Simulation summary

According to B3LYP-D4/C-PCM, the third intermediate in the aqueous cleavage of the Si-N bond of Si(CH3)(NH2)2-NHSiH3 (a cluster model of SiCN) by HF with H3PO4 (3 further explicit waters, etchant at 1 mol/L, its parts already together, associative path; at this point: adduct) has a Si-N distance (bond to the leaving group) of 1.988 Å.

According to B3LYP-D4/C-PCM, Si(NH2)3-N(CH3)SiH3 + H2O (aq), TS3 of Si-N cleavage, SiCN cluster model (3 further explicit waters, in pure water, associative path; at this point: Si-O forms) has a Si-N distance (bond to the leaving group) of 1.772 Å, a magnitude of the imaginary frequency of 169 cm-1, a Si-O distance (forming bond) of 2.483 Å and an angle between the forming bond and the bond to the leaving group of 171 degrees.

According to B3LYP-D4/C-PCM, the third transition state in the aqueous cleavage of the Si-N bond of Si(NH2)3-NH2 (a cluster model of silicon nitride) by F⁻ (6 further explicit waters, etchant at 1 mol/L, associative path; at this point: Si-N breaks) has a Si-N distance (bond to the leaving group) of 2.881 Å and a magnitude of the imaginary frequency of 85 cm-1.

At the B3LYP-D4/C-PCM level, the second transition state in the aqueous cleavage of the Si-N bond of Si(CH2SiH3)(OH)2-NHSiH3 (a cluster model of SiCN) by two HF (3 further explicit waters, etchant at 1 mol/L, its parts already together, associative path; at this point: Si-N breaks) shows a Si-N distance (bond to the leaving group) of 2.465 Å and a magnitude of the imaginary frequency of 141 cm-1.